Simulation summary

tetragonal ordered Hf1.5Ti0.5Rh [No. 99]; GGA-PBEsol; density of electronic states g(E) within roughly 0.4 eV on either side of the Fermi level: 0.781 states/eV per atom; highest zone-center phonon frequency of the computed cell: 265.2 1/cm
triclinic AgBr3I3Sr [No. 1]; SOGGA; density of electronic states g(E) within roughly 0.4 eV on either side of the Fermi level: 0.337 states/eV per atom
triclinic MoV4 [No. 2]; HSE12s; density of electronic states g(E) within roughly 0.4 eV on either side of the Fermi level: 0.877 states/eV per atom
Ca3MgCdAl [I4/mmm]; mBEEF; density of electronic states g(E) within roughly 0.4 eV on either side of the Fermi level: 0.591 states/eV per atom
tetragonal Li2Ta3 [No. 139]; HISS; density of electronic states g(E) within roughly 0.4 eV on either side of the Fermi level: 0.565 states/eV per atom
monoclinic Ag2PdPt5 [No. 10]; GGA-PBEsol; density of electronic states g(E) within roughly 0.4 eV on either side of the Fermi level: 1.147 states/eV per atom; arithmetic mean of the Voigt and Reuss shear moduli: 64.97 GPa; Young's modulus (Voigt–Reuss–Hill average): 178.1 GPa; highest zone-center phonon frequency of the computed cell: 221.6 1/cm; mixing energy relative to Pt3Ag and Pd3Ag in the R-3m structure: -13.96 meV/atom; Voigt-Reuss-Hill Poisson ratio ν_VRH: 0.370
tetragonal AgAu6CuSc4 [No. 107]; r²SCAN; density of electronic states g(E) within roughly 0.4 eV on either side of the Fermi level: 0.334 states/eV per atom
cubic FeV4W3 [No. 229]; PBEsol+SOC; density of electronic states g(E) within roughly 0.4 eV on either side of the Fermi level: 0.675 states/eV per atom
In6NbSbTe4 [C2/m]; OFR2; density of electronic states g(E) within roughly 0.4 eV on either side of the Fermi level: 0.473 states/eV per atom
monoclinic GaV5 [No. 10]; r²SCAN+D3(BJ); density of electronic states g(E) within roughly 0.4 eV on either side of the Fermi level: 0.965 states/eV per atom
Ga2Al4N5As [Cm]; DFT-LDA; density of electronic states g(E) within roughly 0.4 eV on either side of the Fermi level: 0.040 states/eV per atom
monoclinic Al6AsPS4 [No. 12], constrained to the Sc6AsPS4 lattice; SOGGA11; density of electronic states g(E) within roughly 0.4 eV on either side of the Fermi level: 0.295 states/eV per atom
hexagonal BaGaSi [No. 187]; rev-vdW-DF2; density of electronic states g(E) within roughly 0.4 eV on either side of the Fermi level: 0.447 states/eV per atom; mixing energy relative to BaSi2 and BaGa2 in the P-3m1 structure: -52.74 meV/atom
W3ZnCd2Al6 [Fmmm]; r²SCAN+SOC; density of electronic states g(E) within roughly 0.4 eV on either side of the Fermi level: 0.114 states/eV per atom; mixing energy relative to WZnAl2 and WCdAl2 in the I4/mmm structure: 11.58 meV/atom
AlB2-type B2Hf; OFR2; density of electronic states g(E) within roughly 0.4 eV on either side of the Fermi level: 0.094 states/eV per atom
cubic BaZn [No. 221]; GGA-PBEsol; density of electronic states g(E) within roughly 0.4 eV on either side of the Fermi level: 0.810 states/eV per atom; polarization-averaged intraband plasma energy: 5.081 eV; orientation-averaged ρλ product: 12.89 10⁻¹⁶ Ω m²
monoclinic Ag8Au2InSb [No. 12], pressurized to 2.5 GPa; HSE (remark: doubtful); density of electronic states g(E) within roughly 0.4 eV on either side of the Fermi level: 0.208 states/eV per atom
rhombohedral Pd3Ta [No. 166]; MVS; density of electronic states g(E) within roughly 0.4 eV on either side of the Fermi level: 1.331 states/eV per atom
orthorhombic Cr2MgO5 [No. 63], constrained to the MgV2O5 lattice; r²SCAN; density of electronic states g(E) within roughly 0.4 eV on either side of the Fermi level: 0.303 states/eV per atom; degree of spin polarisation around EF: 100 %; highest spin moment of any atom: 1.692 Bohr magnetons
monoclinic Ta5W [No. 12]; GGA-PBEsol; density of electronic states g(E) within roughly 0.4 eV on either side of the Fermi level: 1.118 states/eV per atom
ZrHfTiO [Immm]; r²SCAN; density of electronic states g(E) within roughly 0.4 eV on either side of the Fermi level: 0.506 states/eV per atom; highest zone-center phonon frequency of the computed cell: 528.0 1/cm; mixing energy relative to ZrTi2O and ZrHf2O in the Cmmm structure: -2.114 meV/atom
AlB2-type MgB2 [P6/mmm]; DFT-LDA; density of electronic states g(E) within roughly 0.4 eV on either side of the Fermi level: 0.230 states/eV per atom
V3Mo3Al2C4 [P3m1], on the lattice of Ta3Mo3Al2C4; GGA-PBEsol; density of electronic states g(E) within roughly 0.4 eV on either side of the Fermi level: 0.753 states/eV per atom
trigonal Ge4Pb3Sn5 [No. 156]; r²SCAN; density of electronic states g(E) within roughly 0.4 eV on either side of the Fermi level: 0.149 states/eV per atom